Simulation summary

wurtzite aluminum nitride, pair made of an yttrium atom occupying an aluminum lattice site and a native nitrogen interstitial, in the q = -3 charge state by r²SCAN (remark: such values missed their lab check, which had only other elements) -> mean Al 2p BE shift vs. defect-free bulk in the initial-state approximation (3 atoms 2.3 Å from the defect centre, lower-valued of 2 groups at this distance) -1.60 eV, Al 2p BE shift vs. defect-free bulk in the initial-state approximation (single atom 2.3 Å from the defect centre, higher-valued of 2 environments at this distance) -1.53 eV, initial-state Al 2p core-level shift ΔE_B with respect to the perfect crystal for the atom at 3.1 Å from the defect centre -1.51 eV, initial-state Al 2p core-level shift ΔE_B with respect to the perfect crystal for the atom at 3.4 Å from the defect centre -1.34 eV, initial-state Al 2p core-level shift (CLS) in binding energy vs. pristine bulk, mean over 2 atoms 4.7 Å from the defect centre -1.94 eV
α-aluminium oxide (space group R3̄c, #167), pair made of a nitrogen atom occupying an oxygen lattice site and a zirconium atom occupying an aluminum lattice site, in the q = 0 charge state by r²SCAN (remark: such values missed their lab check, which had only other elements) -> initial-state Al 2p core-level shift ΔE_B with respect to the perfect crystal for the atom at 2.2 Å from the defect centre -0.30 eV, initial-state Al 2p core-level shift ΔE_B with respect to the perfect crystal for the atom at 2.4 Å from the defect centre -0.41 eV, initial-state Al 2p core-level shift ΔE_B with respect to the perfect crystal for the atom at 2.6 Å from the defect centre -0.37 eV
cubic aluminum arsenide, pair made of a carbon atom occupying an arsenic lattice site and the arsenic vacancy, in the q = 0 charge state by r²SCAN (remark: such values missed their lab check, which had only other elements; one k-point can split like atoms by about 0.3 eV) -> initial-state Al 2p core-level shift ΔE_B with respect to the perfect crystal for the atom at 1.6 Å from the defect centre 0.40 eV, initial-state Al 2p core-level shift (CLS) in binding energy vs. pristine bulk, mean over 2 atoms 2.8 Å from the defect centre -0.05 eV, initial-state Al 2p core-level shift (CLS) in binding energy vs. pristine bulk, mean over 2 atoms 3.1 Å from the defect centre 0.45 eV, initial-state Al 2p core-level shift ΔE_B with respect to the perfect crystal for the atom at 3.9 Å from the defect centre -0.08 eV, initial-state Al 2p core-level shift ΔE_B with respect to the perfect crystal for the atom at 4.1 Å from the defect centre 0.46 eV, initial-state Al 2p core-level shift ΔE_B with respect to the perfect crystal for the atom at 5.8 Å from the defect centre -0.14 eV